Computed values

Nb2WMo3S6Se6 (P-62m) by GFN1-xTB (tight binding) (remark: doubtful: it relaxed to a cell whose proportions differ from the given one's by over 8%) → atomic volume 17.9 Å³ per atom